First-principles data

We ran r2SCAN meta-GGA on the β-Ga2O3 twin boundary with twin plane (112) (remark: not checked against measurements) and found that its reversible work of separation into plain, relaxed crystal faces is 2.04 J/m² and its ideal work of cleavage of the bulk crystal on the GB planes is 3.44 J/m².
We ran PBE0-D3(BJ)//ωB97X-D3(BJ) on gaseous Mo(C4H6)(CO)3 (name: (butadiene)tricarbonylmolybdenum) (remark: not checked against measurements) and found that its vertical ionization energy is 7.74 eV, its adiabatic ionization energy is 7.47 eV, its vertical electron affinity (VEA) is 1.38 eV, its EA_ad is 1.72 eV and its vertical detachment energy of the anion is 1.98 eV.
When Al0.75Sc0.25N:Ga (8.33 cat%), layered hexagonal structure with the layers fixed flat (-3% biaxial strain relative to the wurtzite phase's (0001) plane, one Al32Sc12Ga4N48 SQS cell) is calculated with r2SCAN+rVV10 (remark: not checked against measurements), the lattice constant a is 3.127 Å and the lattice parameter c is 4.720 Å.
When the Σ61 (11 1 0)[001] symmetric tilt grain boundary in bcc Mo is calculated with r2SCAN meta-GGA (remark: this method missed its lab check), the γGB is 1.396 J/m² and the excess volume per unit interface area is 0.13 Å.